First-principles data

PBE0-D3(BJ)//ωB97X-D3(BJ) run on an intermediate of the gas-phase reaction HN(CH3)2 + SiCl(OSiH3)3 → HCl + Si(OSiH3)3(N(CH3)2), singlet, whose only reacting bonds are the old H-N and the new Si-N; second reactant: a molecular model of a chloride; surface modeled: silica (remark: not checked against measurements) finished: H_rel (298 K, separated reactants as zero) = -21.4 kJ mol⁻¹
r2SCAN-D4//ωB97X-D3(BJ) run on reactant complex of the gas-phase reaction Mo(MeCp)(CO)(NO) + B(OH)(OSiH3)2 → MoH(OB(OSiH3)2)(MeCp)(CO)(NO), singlet; second reactant: a molecular model of boron's hydroxyl; surface modeled: silica (remark: not checked against measurements) finished: H_rel (298 K, separated reactants as zero) = -159.7 kJ mol⁻¹
r2SCAN-D4//ωB97X-D3(BJ) run on pre-reaction complex of the gas-phase oxidative addition RhCl(PF3) + SiH2Cl2 → Rh(SiH2Cl)Cl2(PF3), total spin 1 (remark: not checked against measurements) finished: H_rel (298 K, separated reactants as zero) = -93.8 kJ mol⁻¹
ωB97M-V//ωB97X-D3(BJ) run on product complex of the gas-phase reaction Hf(N(CH3)2)3Cp + C6H5OH → Hf(OC6H5)(N(CH3)2)2Cp + HN(CH3)2, singlet; second reactant: a molecular model of a phenolic hydroxyl; surface modeled: an oxidised carbon mask, or a resist (remark: not checked against measurements) finished: H_rel (298 K, separated reactants as zero) = -135.1 kJ mol⁻¹
PBE0-D3(BJ)//ωB97X-D3(BJ) run on the product complex of the gas-phase reaction Ti(N(CH3)2)4 + Si(NH2)4 → Ti(NHSi(NH2)3)(N(CH3)2)3 + HN(CH3)2, singlet; second reactant: a molecular model of an amino group; surface modeled: silicon nitride (remark: not checked against measurements) finished: H_rel (298 K, separated reactants as zero) = -42.6 kJ mol⁻¹
ωB97M-V//ωB97X-D3(BJ) run on product complex of the gas-phase silylation Ir(MeCp)(cod) + SiH4 → Ir(SiH3)(cod) + MeCpH, singlet; MeCpH: 1-methylcyclopentadiene, cod: 1,5-cyclooctadiene (remark: not checked against measurements) finished: H_rel (298 K, separated reactants as zero) = -15.1 kJ mol⁻¹
PW6B95-D3(BJ)//ωB97X-D3(BJ) run on the product complex of the gas-phase ligand exchange Rh(acac)3 + BH3 → RhH(acac)2 + BH2OC(CH3)(CHC(CH3)(O)), singlet; acac: acetylacetonate (remark: not checked against measurements) finished: H_rel (298 K, separated reactants as zero) = -165.5 kJ mol⁻¹
r2SCAN-D4//ωB97X-D3(BJ) run on pre-reaction complex of the gas-phase ligand exchange Ti(CH3)Cl3 + BH3 → TiHCl3 + BH2CH3, spin multiplicity 1 (remark: not checked against measurements) finished: H_rel (298 K, separated reactants as zero) = -67.9 kJ mol⁻¹